Computed values

- a 6-atom Ta cluster on Mo(110), lowest flat-lying form: r2SCAN+rVV10 shortest Ta-Ta distance within the cluster 2.72 Å, shortest distance to a surface Mo atom 2.52 Å, net Bader charge on the cluster 0.79 e, net Hirshfeld spin moment on the cluster 1.0 μB, adhesion energy against the free cluster frozen in this shape (positive if bound) 27.09 eV
- Ta_3 supported on non-terminated Ge(100) with a p(2×2) buckled-dimer structure, lowest form found, including any reaction with the surface: r2SCAN+rVV10 (remark: may include a change of the surface itself; an atom lies within the surface; it reacts with the surface, and a lower structure may well be missing) shortest Ta-Ta distance within the cluster 2.63 Å, shortest distance to a surface Ge atom 2.57 Å, net Bader charge on the cluster 2.73 e, net Hirshfeld spin moment on the cluster 0.0 μB, adhesion energy against the free cluster frozen in this shape (positive if bound) 16.22 eV
- 3-atom Ta cluster on the Cu(100) surface, lowest flat-lying form: r2SCAN+rVV10 shortest Ta-Ta distance within the cluster 2.51 Å, shortest distance to a surface Cu atom 2.49 Å, net Bader charge on the cluster 1.25 e, net Hirshfeld spin moment on the cluster 0.4 μB, adhesion energy against the free cluster frozen in this shape (positive if bound) 9.41 eV
- 6-atom Ta cluster on bare θ-TaN(0001), ending in Ta, lowest flat-lying form: PBEsol shortest Ta-Ta distance within the cluster 2.58 Å, shortest distance to a surface Ta atom 2.65 Å, net Bader charge on the cluster -0.69 e, net Hirshfeld spin moment on the cluster 0.0 μB, adhesion energy against the free cluster frozen in this shape (positive if bound) 24.20 eV
- 5-atom Ta cluster on the Ir(111) surface, lowest flat-lying form: r2SCAN+rVV10 shortest Ta-Ta distance within the cluster 2.78 Å, shortest distance to a surface Ir atom 2.44 Å, net Bader charge on the cluster 3.99 e, net Hirshfeld spin moment on the cluster 2.4 μB, adhesion energy against the free cluster frozen in this shape (positive if bound) 25.10 eV
- 3-atom Ta cluster on CH3-terminated Si(111), with one CH3 per top-layer Si atom, lowest heaped or upright form: r2SCAN+rVV10 (remark: may include a change of the surface itself) shortest Ta-Ta distance within the cluster 2.48 Å, shortest distance to a surface H atom 1.92 Å, net Bader charge on the cluster 1.20 e, net Hirshfeld spin moment on the cluster 1.0 μB, adhesion energy against the free cluster frozen in this shape (positive if bound) 1.79 eV
- adsorbed tantalum cluster of 3 atoms on the clean Ti-terminated TiN(111) surface, lowest flat-lying form: PBEsol (remark: includes a change of the slab's own moment; the slab's magnetism may be an artefact) shortest Ta-Ta distance within the cluster 2.65 Å, shortest distance to a surface Ti atom 2.60 Å, net Bader charge on the cluster -1.51 e, net Hirshfeld spin moment on the cluster 0.0 μB, adhesion energy against the free cluster frozen in this shape (positive if bound) 12.28 eV
- 4-atom Ta cluster on the Co(0001) surface, lowest flat-lying form: RPBE shortest Ta-Ta distance within the cluster 2.66 Å, shortest distance to a surface Co atom 2.31 Å, net Bader charge on the cluster 1.73 e, net Hirshfeld spin moment on the cluster 0.2 μB, adhesion energy against the free cluster frozen in this shape (positive if bound) 13.43 eV